Calculated properties

corundum-type Mg4Ta2O9, small electron polaron | DFT (r2SCAN) | trapping energy: 0.65 eV | level below conduction band: 1.89 eV | distortion energy: 1.24 eV
rhombohedral Na4CdU3N8 (#166), hole trapped by its own lattice distortion | DFT (r2SCAN) (remark: no self-trapped carrier was found) | trapping energy: 0.00 eV
tetragonal Y2Hf2O5Se2 (#139), hole trapped by its own lattice distortion | DFT (r2SCAN) (remark: no self-trapped carrier was found) | trapping energy: 0.00 eV
rhombohedral ZnInAsTe (#160), hole trapped by its own lattice distortion | r2SCAN+rVV10 (remark: no self-trapped carrier was found) | trapping energy: 0.00 eV
monoclinic Hf2RhIrAs2 (#6), small electron polaron | DFT (r2SCAN) (remark: no self-trapped carrier was found) | trapping energy: 0.00 eV
orthorhombic Y4GeO8 (#62), hole trapped by its own lattice distortion | DFT (r2SCAN) | trapping energy: 0.85 eV | level above valence band: 2.49 eV | distortion energy: 1.64 eV
trigonal CsY(SeO4)2 (#164), hole trapped by its own lattice distortion | DFT (r2SCAN) (remark: The perfect crystal gains by a distortion that a defect or a carrier set off in another calculation, so it is probably unstable at 0 K, and these numbers are for the undistorted form) | trapping energy: 1.25 eV | level above valence band: 2.85 eV | distortion energy: 1.60 eV | hopping barrier: 0.36 eV
rhombohedral Sr6YAl(BO3)6 (#148), hole trapped by its own lattice distortion | DFT (r2SCAN) | trapping energy: 0.98 eV | level above valence band: 2.31 eV | distortion energy: 1.33 eV
rhombohedral ordered Mg0.5Cd0.5Te (#160), small electron polaron | r2SCAN+rVV10 (remark: no self-trapped carrier was found) | trapping energy: 0.00 eV
Al2MoO6 (P42/mnm), self-trapped hole | DFT (r2SCAN) | trapping energy: 0.21 eV | level above valence band: 1.28 eV | distortion energy: 1.07 eV
orthorhombic In2TiO5 (#62), hole trapped by its own lattice distortion | DFT (r2SCAN) | trapping energy: 0.71 eV | level above valence band: 1.86 eV | distortion energy: 1.15 eV | hopping barrier: 0.35 eV
Cu2MgSiSe4 (Pmn21), self-trapped hole | DFT (r2SCAN) (remark: no self-trapped carrier was found) | trapping energy: 0.00 eV
AgAlO2 (Pna21), self-trapped hole | DFT (r2SCAN) | trapping energy: 0.63 eV | level above valence band: 1.81 eV | distortion energy: 1.18 eV | hopping barrier: 0.30 eV
trigonal ordered W0.5Mo0.5S2 (#164), small electron polaron | r2SCAN+rVV10 (remark: no self-trapped carrier was found) | trapping energy: 0.00 eV
orthorhombic Sn2O(CN2) (#56), hole trapped by its own lattice distortion | DFT (r2SCAN) (remark: no self-trapped carrier was found) | trapping energy: 0.00 eV
Rb2Na3ReO6 (C2/m), self-trapped electron | DFT (r2SCAN) | trapping energy: 0.60 eV | level below conduction band: 1.51 eV | distortion energy: 0.91 eV
monoclinic BaSrMgSi2O7 (#4), small electron polaron | DFT (r2SCAN) (remark: no self-trapped carrier was found) | trapping energy: 0.00 eV
Zr(HPO4)2·H2O (P21/c), self-trapped hole | r2SCAN+rVV10 (remark: The perfect crystal gains by a distortion that a defect or a carrier set off in another calculation, so it is probably unstable at 0 K, and these numbers are for the undistorted form) | trapping energy: 1.23 eV | level above valence band: 3.30 eV | distortion energy: 2.07 eV | hopping barrier: 0.38 eV
tetragonal BaSr2F6 (#139), small electron polaron | DFT (r2SCAN) (remark: the carrier may be free) | trapping energy: 0.64 eV | level below conduction band: 2.00 eV | distortion energy: 1.36 eV | hopping barrier: 0.33 eV
cubic spinel ZnGa2O4, small electron polaron | DFT (r2SCAN) (remark: no self-trapped carrier was found) | trapping energy: 0.00 eV
orthorhombic Li5AlO4 (#61), hole trapped by its own lattice distortion | DFT (r2SCAN) | trapping energy: 0.85 eV | level above valence band: 2.21 eV | distortion energy: 1.36 eV | hopping barrier: 0.38 eV
monoclinic Tm4O4(BO3)Cl (#14), hole trapped by its own lattice distortion | DFT (r2SCAN) | trapping energy: 0.88 eV | level above valence band: 2.43 eV | distortion energy: 1.55 eV
monoclinic AgInSeS (#9), small electron polaron | r2SCAN+rVV10 (remark: no self-trapped carrier was found) | trapping energy: 0.00 eV
LiPrO2 (P21/c), self-trapped hole | DFT (r2SCAN) | trapping energy: 0.27 eV | level above valence band: 1.16 eV | distortion energy: 0.89 eV | hopping barrier: 0.13 eV
hexagonal SrCuSb (#194), small electron polaron | r2SCAN+rVV10 (remark: no self-trapped carrier was found) | trapping energy: 0.00 eV
monoclinic CuInSeS (#9), hole trapped by its own lattice distortion | DFT (r2SCAN) (remark: no self-trapped carrier was found) | trapping energy: 0.00 eV
rhombohedral LiAsF6 (#148), hole trapped by its own lattice distortion | DFT (r2SCAN) | trapping energy: 1.85 eV | level above valence band: 4.66 eV | distortion energy: 2.81 eV | hopping barrier: 0.19 eV
monoclinic Na3Cd2AsO6 (#12), hole trapped by its own lattice distortion | DFT (r2SCAN) | trapping energy: 0.41 eV | level above valence band: 1.05 eV | distortion energy: 0.64 eV
triclinic Ag10Si4O13 (#2), hole trapped by its own lattice distortion | DFT (r2SCAN) | trapping energy: 0.35 eV | level above valence band: 0.88 eV | distortion energy: 0.53 eV
tetragonal In2TeSe4 (#87), hole trapped by its own lattice distortion | r2SCAN+rVV10 | trapping energy: 0.20 eV | level above valence band: 0.65 eV | distortion energy: 0.45 eV | hopping barrier: 0.13 eV
triclinic Ca2ZrTiSi2O10 (#2), small electron polaron | DFT (r2SCAN) | trapping energy: 0.89 eV | level below conduction band: 1.89 eV | distortion energy: 1.00 eV
triclinic Lu4Hf3O12 (#2), small electron polaron | DFT (r2SCAN) | trapping energy: 0.60 eV | level below conduction band: 2.21 eV | distortion energy: 1.61 eV